formula & case & theory & remark & ionisation energy [eV] \\
\hline
SnBiSbSe$_{4}$ & isolated sheet & DFT-HSE06 & doubtful & 5.6 \\
Sn$_{2}$GeS$_{6}$ & isolated sheet & DFT-r2SCAN & - & 7.0 \\
Bi$_{2}$S$_{3}$ & isolated sheet, same cell size and shape as Bi$_{2}$Se$_{3}$ & DFT-PBE & - & 6.5 \\
SbBiSe$_{2}$Te & isolated sheet & DFT-HSE06 & doubtful & 5.4 \\
VSe$_{2}$ & isolated sheet & DFT-PBEsol & - & 5.5 \\
MoSe$_{2}$ & isolated sheet, +2% in-plane uniaxial strain perpendicular to the shortest lattice vector & SCAN & - & 5.6 \\
InSbSeTe$_{2}$ & isolated sheet & DFT-r2SCAN & doubtful & 5.6 \\
In3GaTe4 & sheet & DFT (LDA) & - & 5.6 \\